Simulation summary

With PBEsol, we obtain for La3ScO6 (Cm) a formation energy per atom of -3.48 eV/atom.
With rVV10, we obtain for AlBNAs (P-6m2) a formation energy per atom of -0.23 eV/atom.
With SevenNet-l3i5 (machine-learned potential), we obtain for alpha-SnO (P4/nmm) (remark: doubtful: it includes the strain energy of another functional's geometry) a formation energy per atom of -1.28 eV/atom. As measured, it has a formation enthalpy of -68.4 kcal/mol, or -1.48 eV/atom (single crystal, 298 K).
Calculations on TiRuP (P-62m) with PBEsol yield a formation energy per atom of -1.09 eV/atom.
With PBE, we obtain for SnSi3Ge4 (I2_12_12_1) a formation energy per atom of 0.06 eV/atom.
Calculations on In4P3As (P3m1) with PBE+D3 (remark: doubtful: it includes the strain energy of another functional's geometry) yield a formation energy per atom of -0.25 eV/atom.
Calculations on Ga4PAsSb2 (Ama2) with r2SCAN (remark: doubtful: it includes the strain energy of another functional's geometry) yield a formation energy per atom of -0.31 eV/atom.
Calculations on Mg3La3TlGa2 (P-6) with WC (remark: doubtful: it includes the strain energy of another functional's geometry) yield a formation energy per atom of -0.45 eV/atom.
With PET-OMat-S (machine-learned potential), we obtain for Cr3Si-type trimolybdenum silicide a formation energy per atom of -0.33 eV/atom. As measured, it has a formation enthalpy of -116.4 kJ/mol (cubic).
With PBEsol, we obtain for MgZr2N3Br (P4/mmm) a formation energy per atom of -1.44 eV/atom.
With PBEsol, we obtain for CoNi2TiAl4 (Pmmm) a formation energy per atom of -0.47 eV/atom.
Calculations on LiPt (Pm-3m) with PBE yield a formation energy per atom of -0.49 eV/atom.